Calculated properties

When TiV$_3$ (space group Cmmm) is calculated with PBEsol, the density is 6.04 g/cm³, the energy above competing phases is 64 meV/atom and the states at Fermi level is 1.73 per eV per atom.
We ran r2SCAN on YMn8Fe4 (space group Cm) and found that its density is 6.72 g/cm³, its energy above competing phases is 66 meV/atom, its cohesive energy is 3.71 eV/atom and its states at Fermi level is 0.72 per eV per atom.
We ran r2SCAN on Ga$_4$SnSb$_2$Te (space group I$\bar{4}$2m) and found that its density is 5.43 g/cm³, its energy above competing phases is 18 meV/atom and its cohesive energy is 2.96 eV/atom.
When ordered MgSe$_{0.2}$S$_{0.8}$ (space group C2/m) is calculated with r2SCAN, the density is 3.00 g/cm³, the energy above competing phases is 10 meV/atom and the cohesive energy is 3.92 eV/atom.
We ran r2SCAN on caesium magnesium phosphate (space group Pnma) and found that its density is 3.49 g/cm³, its energy above competing phases is -50 meV/atom and its cohesive energy is 5.18 eV/atom.
We ran r2SCAN on FeCo$_4$Al$_5$ (space group P4/mmm) and found that its density is 6.10 g/cm³, its energy above competing phases is 7 meV/atom, its cohesive energy is 4.62 eV/atom and its states at Fermi level is 0.20 per eV per atom.
We ran r2SCAN on Zr$_4$Co$_2$N (space group Fd$\bar{3}$m) and found that its density is 7.33 g/cm³, its energy above competing phases is 55 meV/atom, its cohesive energy is 6.01 eV/atom and its states at Fermi level is 0.52 per eV per atom.
When Ba$_3$Bi$_5$O$_{12}$ (space group Ia$\bar{3}$d) is calculated with r2SCAN, the density is 7.38 g/cm³, the energy above competing phases is 120 meV/atom, the cohesive energy is 4.28 eV/atom and the states at Fermi level is 0.32 per eV per atom.
When LaZn3As3 (space group Pnma) is calculated with r2SCAN, the density is 6.22 g/cm³, the energy above competing phases is -37 meV/atom and the cohesive energy is 3.14 eV/atom.
When Ca3ZnO (space group Pm-3m) is calculated with r2SCAN, the density is 3.04 g/cm³, the energy above competing phases is 54 meV/atom, the cohesive energy is 3.45 eV/atom and the states at Fermi level is 0.52 per eV per atom.
When Pt2Mo-type MoNi$_2$ is calculated with r2SCAN+rVV10, the density is 9.91 g/cm³, the energy above competing phases is 7 meV/atom, the cohesive energy is 5.32 eV/atom and the states at Fermi level is 0.68 per eV per atom.
We ran r2SCAN on LYBO (space group P2$_1$/c) and found that its density is 2.73 g/cm³, its energy above competing phases is 5 meV/atom and its cohesive energy is 5.71 eV/atom.
We ran r2SCAN on CaGeSe$_2$ (space group Pm) and found that its density is 4.41 g/cm³, its energy above competing phases is 39 meV/atom and its cohesive energy is 4.00 eV/atom.
When MgCd2S3 (space group Cmc21) is calculated with r2SCAN+rVV10, the density is 3.97 g/cm³, the energy above competing phases is 16 meV/atom and the cohesive energy is 3.35 eV/atom.
When Pd5Si2 (space group C2/c) is calculated with r2SCAN, the density is 9.49 g/cm³, the energy above competing phases is 40 meV/atom, the cohesive energy is 4.86 eV/atom and the states at Fermi level is 0.31 per eV per atom.
We ran r2SCAN on Sr$_2$NiSi (space group R3m) and found that its density is 3.56 g/cm³, its energy above competing phases is 50 meV/atom, its cohesive energy is 3.60 eV/atom and its states at Fermi level is 0.94 per eV per atom.
We ran r2SCAN+rVV10 on Ag$_5$Cl$_7$ (space group P$\bar{1}$) and found that its density is 5.06 g/cm³, its energy above competing phases is 5 meV/atom, its cohesive energy is 2.73 eV/atom and its states at Fermi level is 0.31 per eV per atom.
When CsHgIn6 (space group R-3m) is calculated with r2SCAN, the density is 6.39 g/cm³, the energy above competing phases is 56 meV/atom, the cohesive energy is 2.07 eV/atom and the states at Fermi level is 0.45 per eV per atom.
When Zn4O3S (space group R3m) is calculated with r2SCAN, the density is 5.25 g/cm³, the energy above competing phases is 121 meV/atom, the cohesive energy is 3.52 eV/atom and the states at Fermi level is 0.05 per eV per atom.
When IrB$_3$ (space group P6$_3$/mmc) is calculated with r2SCAN, the density is 10.93 g/cm³, the energy above competing phases is 110 meV/atom, the cohesive energy is 6.45 eV/atom and the states at Fermi level is 0.41 per eV per atom.
We ran r2SCAN+rVV10 on CaCuSF (space group P4/nmm) and found that its density is 4.34 g/cm³, its energy above competing phases is -5 meV/atom and its cohesive energy is 4.90 eV/atom.
We ran r2SCAN on Y2NiAlGe5 (space group Amm2) and found that its density is 6.02 g/cm³, its energy above competing phases is 53 meV/atom, its cohesive energy is 4.55 eV/atom and its states at Fermi level is 0.37 per eV per atom.
We ran r2SCAN on La$_2$Ag$_5$Al$_5$ (space group Pmmm) and found that its density is 6.59 g/cm³, its energy above competing phases is -8 meV/atom, its cohesive energy is 3.74 eV/atom and its states at Fermi level is 0.32 per eV per atom.
We ran PBEsol on YCu$_2$Ge$_2$ (space group I4/mmm) and found that its density is 7.35 g/cm³, its energy above competing phases is -49 meV/atom and its states at Fermi level is 0.24 per eV per atom.
When O3-sodium chromium oxide is calculated with r2SCAN+U, the density is 4.37 g/cm³ and the energy above competing phases is -162 meV/atom.
When PdSO3 (space group P21/m) is calculated with r2SCAN+rVV10, the density is 4.44 g/cm³, the energy above competing phases is 53 meV/atom and the cohesive energy is 4.20 eV/atom.
We ran r2SCAN+rVV10 on Ga$_2$V$_4$O$_9$ (space group P$\bar{3}$c1) and found that its density is 5.47 g/cm³, its energy above competing phases is 36 meV/atom and its cohesive energy is 5.91 eV/atom.
We ran r2SCAN on Zr$_3$SiO$_8$ (space group P$\bar{4}$3m) and found that its density is 5.61 g/cm³, its energy above competing phases is 53 meV/atom and its cohesive energy is 7.23 eV/atom.
When Er$_2$Pd$_3$Ga$_5$ (space group Cmc2$_1$) is calculated with r2SCAN, the density is 9.45 g/cm³, the energy above competing phases is 31 meV/atom and the states at Fermi level is 0.37 per eV per atom.
We ran r2SCAN on ScTaPt$_6$ (space group P4/mmm) and found that its density is 18.46 g/cm³, its energy above competing phases is 6 meV/atom, its cohesive energy is 6.69 eV/atom and its states at Fermi level is 0.10 per eV per atom.
When BiSbS3 (space group Pnma) is calculated with r2SCAN+rVV10, the density is 5.72 g/cm³, the energy above competing phases is 2 meV/atom and the cohesive energy is 3.30 eV/atom.
When RbIF4 (space group I4/mcm) is calculated with r2SCAN+rVV10, the density is 3.92 g/cm³, the energy above competing phases is 17 meV/atom and the cohesive energy is 3.03 eV/atom.